DFT results

compound & space group & case & theory & remark & result \\
\hline
SiO2-covered Si(001) strained by 1.5% in biaxial compression & - & Si dangling bond (backed by three Si, a centre of the Pb family) (charge 0; spin moment 1 μB; 0.9 Å into the Si from the interface; nearest its centre are Si at 0.0 Å, Si at 2.3 Å and Si at 2.3 Å) in a stack & PBEsol on HSE06 geometries & atoms' shifts narrowly missed their lab check; one small model of the interface & initial-state Si 2p binding-energy shift caused by the defect (one atom 3.6 Å from the defect's centre) -0.01 eV; initial-state Si 2p binding-energy shift caused by the defect (one atom 3.7 Å from the defect's centre) -0.02 eV; initial-state Si 2p binding-energy shift caused by the defect (mean over 2 atoms 3.8 Å from the defect's centre, the lower in value of 2 sorts there) -0.01 eV; initial-state Si 2p binding-energy shift caused by the defect (one atom 3.8 Å from the defect's centre, the higher in value of 2 sorts there) 0.06 eV; initial-state Si 2p binding-energy shift caused by the defect (one atom 3.9 Å from the defect's centre) -0.01 eV; initial-state O 1s binding-energy shift caused by the defect (one atom 3.9 Å from the defect's centre) -0.02 eV \\
aqueous-phase Ge–Cl scission of Ge(OH)3-Cl by the OH⁻ ion & - & 3 further explicit waters, etchant at 1 mol/L, associative path & ωB97M-V/C-PCM//B3LYP-D4 & this method missed its lab check & Gibbs energy of the reactant complex relative to the separated reactants (25 °C) -34.8 kJ/mol; Gibbs energy of the first intermediate relative to the separated reactants (adduct, 25 °C) -8.5 kJ/mol; Gibbs energy of the second intermediate relative to the separated reactants (adduct, 25 °C) -4.5 kJ/mol; Gibbs energy of the product complex relative to the separated reactants (25 °C) -96.5 kJ/mol \\
dissociation of adsorbed MoO2(NH2)Cl2 into adsorbed MoO2(NH)Cl2 and H on Mo/N-terminated β-Mo2N(001) & - & - & rev-vdW-DF2 & this method puts whole depositions too far uphill & reaction energy (each species adsorbed separately) 0.48 eV \\
Ir(CH3C(O)CHC(CH2)O)(CO)2 adsorbed on Si-terminated IrSi(011) (axes b < a < c) & - & - & optB88-vdW//rev-vdW-DF2 & the same calculation in rev-vdW-DF2 missed its lab check; a bond is so stretched that an adsorbate may be little more than its pieces & formation energy (against Ir(s), CH4(g), H2O(g) and H2(g)) 6.72 eV \\
rs-MgO (16-f.u. supercell, 2 Mg replaced with Be) & - & one quasi-random cell, (001) film at 0% biaxial strain, space group Cm, pseudocubic axes a ≤ b & PBEsol & not checked against measurements; includes local shifts around the defects & mean polar displacement of Mg along a 0.027 Å; mean polar displacement of Mg along b 0.012 Å; mean polar displacement of Mg along c 0.027 Å; ionic polarization from formal charges 19.2 μC/cm² \\
ion-pair production in the gas phase (e + W(CO)3(N2) → N2⁺ + W(CO)3⁻ + e) & - & - & ωB97M-V//ωB97X-D3(BJ) & not checked against measurements & thermochemical threshold energy at 0 K 15.23 eV \\
Ru(CH3)(CO)2* → Ru(CH3)(CO)* + CO* on Ru(0001) & - & - & optB88-vdW//rev-vdW-DF2 & the same calculation in rev-vdW-DF2 missed its lab check & activation barrier from the adsorbed reactant 0.24 eV \\
α-AlF3 & R-3c & B on F's site & HSE06 & this charge state isn't settled & distance from the B atom to its nearest neighbour, Al (charge -3) 2.04 Å; displacement of the B atom from the lattice site (charge -3) 1.01 Å \\
Al3Hf & #139 & Al antisite on the Hf site (Al_Hf), D022 structure & PBEsol + dilute-defect thermodynamics with r2SCAN vibrations & not checked against measurements & log10 of the equilibrium concentration per lattice site at 400 °C (stoichiometric crystal) -12.8; log10 of the equilibrium concentration per lattice site at 400 °C (0.2 at.% excess Al) -2.7; log10 of the equilibrium concentration per lattice site at 400 °C (0.2 at.% excess Hf) -19.0 \\
a-Ga2O3 & - & O atom (bonded to 3 Ga at 1.82 to 1.95 Å) (the lower in coupling of 2 such), defect-free, quenched sample 2 & HSE06 on r2SCAN geometries & such values missed their lab check; a learned potential made the glass & quadrupole coupling C_Q of ¹⁷O 4.54 MHz \\
Mg2Rh & I4/mmm & - & r2SCAN with spin–orbit coupling & not checked against measurements & product ρλ of resistivity and mean free path (constant mean free path, along a) 15.0 ×10⁻¹⁶ Ω m²; product ρλ of resistivity and mean free path (constant mean free path, along c) 10.7 ×10⁻¹⁶ Ω m²; product ρλ of resistivity and mean free path (constant mean free path, averaged over directions) 13.2 ×10⁻¹⁶ Ω m² \\
rhombohedral Bi2Te3 & - & interstitial Cl (Cl_i) & r2SCAN+rVV10 & - & distance from the Cl atom to its nearest neighbour, Te (charge +1) 2.59 Å \\